Calculated properties

Formula; System; Method; Remark; Result
bare Ir(111); ordered monolayer of the amine C10H6F17N (R-NH2 → RNH2*, R = 1H,1H,2H,2H-perfluorodecyl), 2.24 molecules per nm², 1 per cell; optB88-vdW on rev-vdW-DF2 geometries; "not checked against measurements; a thicker slab probably binds a little more strongly"; per-molecule reaction energy ΔE_r (from the uncoated surface and gaseous reactant, ΔE_r < 0 favorable) -2.43 eV
bare Al(111) substrate; ordered monolayer of the sulfonic acid C12H26O3S (R-SO3H → RSO3* + ½ H2, R = dodecyl), Γ = 4.84 molecules nm⁻², 1/cell; BEEF-vdW on rev-vdW-DF2 geometries; "not checked against measurements; a thicker slab binds a little more weakly"; per-molecule reaction energy ΔE_r (from the uncoated surface and gaseous reactant, ΔE_r < 0 favorable) -2.41 eV
bare rutile SnO2(110); ordered monolayer of the phosphonic acid C8H19O3P (R-PO(OH)2 → RPO3H* + H*, R = octyl, H* on a surface anion), 2.33 molecules per nm², 1 per cell; rev-vdW-DF2; "not checked against measurements; sensitive to the slab's thickness; protons moved, so the layer isn't quite the equation's product"; "per-molecule reaction energy ΔE_r (from the uncoated surface and gaseous reactant, ΔE_r < 0 favorable) -4.21 eV; ΔE_rxn per unit area (vs uncoated surface + gas, negative if exothermic) -9.8 eV/nm²"
4H-SiC(0001), with one OH on each top Si atom; ordered monolayer of the aminosilane C10H17NSi (O-H* + R-SiMe2(NMe2) → O-SiMe2R* + HNMe2, R = phenyl), 2.44 molecules per nm², 1 per cell; r2SCAN+rVV10 on rev-vdW-DF2 geometries; "not checked against measurements; on the hexagonally stacked one of this polytype's two terraces"; per-molecule reaction energy ΔE_r (from the uncoated surface and gaseous reactant, ΔE_r < 0 favorable) -0.08 eV
bare (101) surface of anatase TiO2; ordered monolayer of the phosphonic acid C11H26NO3P (R-PO(OH)2 → RPO3H* + H*, R = 11-aminoundecyl, H* on a surface anion), Γ = 5.17 molecules nm⁻², 2/cell; r2SCAN+rVV10 on rev-vdW-DF2 geometries; "not checked against measurements; protons moved, so the layer isn't quite the equation's product"; per-molecule reaction energy ΔE_r (from the uncoated surface and gaseous reactant, ΔE_r < 0 favorable) -3.07 eV
bare Au(111); ordered monolayer of the alcohol C18H38O (R-OH → RO* + ½ H2, R = octadecyl), 5.49 molecules per nm², 2 per cell; BEEF-vdW on rev-vdW-DF2 geometries; "not checked against measurements; without the herringbone reconstruction"; "per-molecule reaction energy ΔE_r (from the uncoated surface and gaseous reactant, ΔE_r < 0 favorable) 0.14 eV; substrate work function before coating 5.37 eV"
bare RuO2(110); ordered monolayer of C6H6O (R-OH → RO* + H*, R = phenyl, H* on a surface anion), 3.4 molecules per nm², 2 per cell; r2SCAN+rVV10 on rev-vdW-DF2 geometries; "not checked against measurements; r2SCAN+rVV10's magnetism here may be an artefact; without spin, though the layer may be magnetic"; per-molecule reaction energy ΔE_r (from the uncoated surface and gaseous reactant, ΔE_r < 0 favorable) -2.28 eV
adsorbate-free MgO(100); ordered monolayer of the alcohol C4H10O (R-OH → RO* + H*, R = butyl, H* on a surface anion), Γ = 3.79 molecules nm⁻², 1/cell; r2SCAN+rVV10 on rev-vdW-DF2 geometries; "not checked against measurements; protons moved, so the layer isn't quite the equation's product"; per-molecule reaction energy ΔE_r (from the uncoated surface and gaseous reactant, ΔE_r < 0 favorable) -1.06 eV